Calculations on Al6 Cu7 Ga1 O14 (P63/m, hexagonal) with r2SCAN yield a density of 5.32 g/cm³, an energy above competing phases of 4 meV/atom and a cohesive energy of 5.44 eV/atom. With r2SCAN, we obtain for the (110) facet of argutite (germanium dioxide) an ionization energy of 8.27 eV. With r2SCAN, we obtain for the (311) facet of Ba1 La2 O4 (Fd-3m, cubic) a surface energy of 0.83 J/m2. Calculations on B4 C4 Li3 Na1 (P-3m1, trigonal) with HSE06+D3 yield a calculated least direct gap of 2.02 eV, a density of 2.44 g/cm³ and an energy above competing phases of 3 meV/atom.